Computed values

ordered GaSb0.25As0.75 [P-43m] | r2SCAN+rVV10 and r2SCAN | effective e_33 along the optimum direction: 0.28 C/m2 | longitudinal piezoelectric d constant maximised over direction: 2.6 pC/N | max. piezo charge constant d (shear mode): 4.4 pC/N | magnitude of d_h: 0.0 pC/N | longitudinal g_max: 19.4 mV m/N | largest electromechanical coupling k_t²: 0.4 %
cadmium(II) selenide [R3m] | r2SCAN+rVV10 and r2SCAN | effective e_33 along the optimum direction: 0.30 C/m2 | longitudinal piezoelectric d constant maximised over direction: 7.2 pC/N | max. piezo charge constant d (shear mode): 11.6 pC/N | magnitude of d_h: 0.3 pC/N | longitudinal g_max: 79.0 mV m/N | largest electromechanical coupling k_t²: 1.2 %
carbonyl sulphide [R3m] | r2SCAN+rVV10 and r2SCAN | effective e_33 along the optimum direction: 0.27 C/m2 | longitudinal piezoelectric d constant maximised over direction: 8.0 pC/N | max. piezo charge constant d (shear mode): 7.7 pC/N | magnitude of d_h: 9.9 pC/N | longitudinal g_max: 232 mV m/N | largest electromechanical coupling k_t²: 6.2 %
ZnBeS2 [Cm] | r²SCAN | effective e_33 along the optimum direction: 0.05 C/m2 | longitudinal piezoelectric d constant maximised over direction: 0.4 pC/N | max. piezo charge constant d (shear mode): 1.0 pC/N | magnitude of d_h: 0.1 pC/N | longitudinal g_max: 5.8 mV m/N | largest electromechanical coupling k_t²: 0.0 %